First-principles data

compound; space group; case; functional; work function [eV]
AsLi6Pd5; P2/m; (121)-oriented surface; r2SCAN meta-GGA; 4.11
delta-H2Ti; -; (331)-oriented surface; r2SCAN meta-GGA; 3.62
BiPd3Te2; P6_3/mmc; (10-10)-oriented surface; r2SCAN+rVV10; 4.76
Nb8Zr; I4/mmm; (301)-oriented surface; r2SCAN meta-GGA; 4.49
Ca7LaPt2; C2/m; (11-1) surface; r2SCAN meta-GGA; 2.67
PtHg2; P-3m1; (01-12) surface; r2SCAN+rVV10; 4.46
AlNiSi; P4/nmm; (101)-oriented surface, no spin; r2SCAN meta-GGA; 4.73
Ag4GeLi5Sb2; P3m1; (11-20)-oriented surface; r2SCAN meta-GGA; 4.04
BTaW2; Pmmn; (111)-oriented surface; r2SCAN meta-GGA; 4.70
PPtTa4; P4/mcc; (221)-oriented surface; r2SCAN meta-GGA; 4.23
L12 Rh3V; -; (211)-oriented surface; r2SCAN meta-GGA; 4.56
AlBeY; P-6m2; (11-22)-oriented surface; DFT (PBEsol); 3.47